Ru substituting for Ni at the Σ3 (112)[1-10] symmetric tilt grain boundary in CsCl-type NiAl, one solute atom per 0.80 nm²; RPBE (remark: not checked against measurements); free-surface minus interface segregation energy per solute atom (Rice-Wang, negative = embrittling), with the solute at its as-cleaved surface site 0.58 eV
Cl at the Σ5 (210)[001] symmetric tilt grain boundary in fcc Rh, one solute atom per 0.81 nm²; RPBE (remark: only its sign in r2SCAN was checked against measurements); free-surface minus interface segregation energy per solute atom (Rice-Wang, negative = embrittling), with the most stable site on either fracture surface -3.65 eV
Si at the coincidence interface of Mo(110) with Ta-terminated WC-type TaN(0001), one solute atom per 1.05 nm², matched at 15:14 surface cells, rotated by 0.4°, TaN strained by 1.4% and -0.7%; r²SCAN (remark: this method missed its lab check; an idealized interface, with no sites tried inside the TaN; the host has moments that may be an artifact); Rice-Wang change in cleavage work per impurity atom (negative when embrittling), impurity left on the TaN side of the cleaved interface 0.05 eV; ΔW_sep/A, solute on the TaN fracture surface 0.01 J/m^2
B in an interstitial site at the commensurate WSi2(110)/TiN(111) interface, WSi2 in its tetragonal form and TiN with Ti termination, 1 solute per 0.71 nm², 4:9 surface unit cell match, twist angle 0.2°, TiN strain 1.2% and 0.4%; r²SCAN (remark: this method missed its lab check; an idealized interface, with no sites tried inside the TiN; the conductor would break within itself first); Rice-Wang change in cleavage work per impurity atom (negative when embrittling), impurity left on the WSi2 side of the cleaved interface -0.28 eV; ΔW_sep/A, solute on the WSi2 fracture surface -0.06 J/m^2
Ni at the coincidence interface of Mo(110) with β-Si3N4(0001), one solute atom per 1.05 nm², matched at 15:2 surface cells, rotated by 19.5°, Si3N4 strained by 3.6% and 1.5%; RPBE (remark: the same calculation in r2SCAN missed its lab check; an idealized interface, with no sites tried inside the Si3N4; the fracture surfaces are metastable; includes a transfer of charge that parted faces wouldn't have); Rice-Wang change in cleavage work per impurity atom (negative when embrittling), impurity left on the Si3N4 side of the cleaved interface 0.21 eV
Al at the Σ7 (0001) twist boundary in hexagonal close-packed Ru, 1 solute atom per 1.33 nm²; RPBE (remark: only its sign in r2SCAN was checked against measurements); free-surface minus interface segregation energy per solute atom (Rice-Wang, negative = embrittling), with the most stable site on either fracture surface -0.45 eV
molybdenum at the coincidence-lattice interface between Ru(0001) and the Ta-terminated (0001) face of WC-type TaN, 1 solute per 1.01 nm², 16:13 surface unit cell match, twist angle 13.9°, TaN strain 2.2% and 2.2%; r²SCAN (remark: this method missed its lab check; an idealized interface, with no sites tried inside the TaN; the host has moments that may be an artifact; the conductor would break within itself first); change in ideal work of separation per segregant atom, Rice-Wang thermodynamic model, segregant on the Ru fracture surface (negative if embrittling) -0.32 eV; W_sep(segregated) − W_sep(clean), solute on the Ru free surface -0.05 J/m^2
C at the Σ7 symmetric tilt GB with (321) boundary plane and [-111] rotation axis in fcc Cu, 1 solute atom per 0.96 nm²; GGA-PBEsol (remark: only its sign in r2SCAN was checked against measurements); free-surface minus interface segregation energy per solute atom (Rice-Wang, negative = embrittling), with the most stable site on either fracture surface 0.02 eV
NiAl(110)/3C-SiC(111) CSL heterointerface (Si-terminated SiC) with interstitial B, 1 solute per 1.16 nm², 10:14 surface unit cell match, twist angle 10.9°, SiC strain 1.4% and -0.6%; GGA-PBEsol (remark: the same calculation in r2SCAN missed its lab check; an idealized interface, with no sites tried inside the SiC; a lower, rearranged form isn't counted); Rice-Wang change in cleavage work per impurity atom (negative when embrittling), impurity left on the NiAl side of the cleaved interface 0.68 eV
Cu_Co substitution at the CSL Σ5 (310)[001] symmetric tilt boundary in CaF2-structured CoSi2, 1 solute atom per 0.89 nm²; r²SCAN (remark: not checked against measurements; the host has moments that may be an artifact; the fracture surfaces are metastable); free-surface minus interface segregation energy per solute atom (Rice-Wang, negative = embrittling), with the solute at its as-cleaved surface site -0.35 eV; change in the Griffith work of interfacial separation due to the solute (solute left at the site where cleavage finds it) -0.06 J/m^2; segregation energy at the free surface without solute redistribution after cleavage, zero at a substitutional site in bulk CoSi2 (negative = segregates) -1.12 eV
Bi at the Σ7 symmetric tilt GB with (321) boundary plane and [-111] rotation axis in fcc Au, 1 solute atom per 0.95 nm²; GGA-PBEsol (remark: only its sign in r2SCAN was checked against measurements; the fracture surfaces are metastable); free-surface minus interface segregation energy per solute atom (Rice-Wang, negative = embrittling), with the most stable site on either fracture surface -1.06 eV
CoAl(110)/3C-SiC(111) CSL heterointerface (Si-terminated SiC) with interstitial C, 1 solute per 0.90 nm², 8:11 surface unit cell match, twist angle 12.4°, SiC strain 3.1% and -3.3%; GGA-PBEsol (remark: the same calculation in r2SCAN missed its lab check; an idealized interface, with no sites tried inside the SiC; the host has moments that may be an artifact; the interface was relaxed in a higher electronic state); Rice-Wang change in cleavage work per impurity atom (negative when embrittling), impurity left on the CoAl side of the cleaved interface -0.56 eV
interfacial Si at coincident Mo(110)/Ti(0001), one solute atom per 1.05 nm², with Ti strained 1.4% and -0.6% to fit a 15:14 surface-cell match at 0.4° rotation; GGA-PBEsol (remark: the same calculation in r2SCAN missed its lab check; an idealized interface, with no sites tried inside the Ti; the partner has distorted); change in ideal work of separation per segregant atom, Rice-Wang thermodynamic model, segregant on the Ti fracture surface (negative if embrittling) 1.62 eV
Ta at the Ru/TiN coincidence phase boundary, (0001) plane of Ru against the Ti-terminated (111) plane of TiN, 1 solute per 1.01 nm², 16:13 surface unit cell match, twist angle 13.9°, TiN strain 0.3% and 0.3%; RPBE (remark: the same calculation in r2SCAN missed its lab check; an idealized interface, with no sites tried inside the TiN; the conductor would break within itself first); Rice-Wang change in cleavage work per impurity atom (negative when embrittling), impurity left on the TiN side of the cleaved interface 2.90 eV
fluorine impurity at the CSL Σ3 (111)[1-10] symmetric tilt boundary in face-centred cubic iridium, 1 solute atom per 0.77 nm²; r²SCAN (remark: only its sign was checked against measurements); free-surface minus interface segregation energy per solute atom (Rice-Wang, negative = embrittling), with the most stable site on either fracture surface -4.04 eV; change in work of separation per area, solute in the most favourable surface site on either side of the fracture -0.84 J/m^2
WSi2 (C11b), (103)[010] symmetric tilt GB, S on W site, 1 solute atom per 1.00 nm²; RPBE (remark: not checked against measurements); free-surface minus interface segregation energy per solute atom (Rice-Wang, negative = embrittling), with the most stable site on either fracture surface -5.00 eV